Q: What does r²SCAN give for PdSr2Na (C2/m)?
A: The total magnetic moment per atom is 0.0 μB per atom.

Q: What does r²SCAN+rVV10 give for ternary skutterudite Ge3Ir2S3 (R-3)?
A: The total magnetic moment per atom is 0.0 μB per atom.

Task: estimate the r²SCAN result for MgTb2BaO5 (Immm) (remark: 4f moments left out).
Answer: total magnetic moment per atom 0.0 μB per atom

Q: What does r²SCAN give for TaGaSrBaO6 (F-43m)?
A: The total magnetic moment per atom is 0.0 μB per atom.

Q: What does HSE06+D3 give for GaMg2CuTe4 (I-42m)?
A: The total magnetic moment per atom is 0.0 μB per atom.

Q: What does r²SCAN give for SnTi3N2 (P63/mmc)?
A: The total magnetic moment per atom is 0.0 μB per atom.

Q: What does r²SCAN+rVV10 give for CoFe6Si (R3m)?
A: The total magnetic moment per atom is 2.1 μB per atom.

Task: estimate the r²SCAN+rVV10 result for CoGa2S4 (I-4).
Answer: total magnetic moment per atom 0.0 μB per atom

Task: estimate the r²SCAN result for MoMg7Li8Rb8O16 (P1).
Answer: total magnetic moment per atom 0.0 μB per atom

Q: What does r²SCANh give for MnZnSi2O6 (P21/c)?
A: The total magnetic moment per atom is 0.0 μB per atom.

Task: estimate the GGA-PBEsol result for La4GeSe3 (I4/mmm).
Answer: total magnetic moment per atom 0.0 μB per atom

Task: estimate the r²SCAN result for Ru2LiB2 (Cmmm).
Answer: total magnetic moment per atom 0.0 μB per atom

Q: What does HSE give for o-MnLiO2?
A: The total magnetic moment per atom is 0.0 μB per atom.

Task: estimate the r²SCAN+rVV10 result for 1T-TiS2 (P-3m1).
Answer: total magnetic moment per atom 0.0 μB per atom

Task: estimate the r²SCAN result for FeMn3Ge2 (Cm).
Answer: total magnetic moment per atom 0.0 μB per atom

Task: estimate the revTPSS result for Ni3N (P6322).
Answer: total magnetic moment per atom 0.0 μB per atom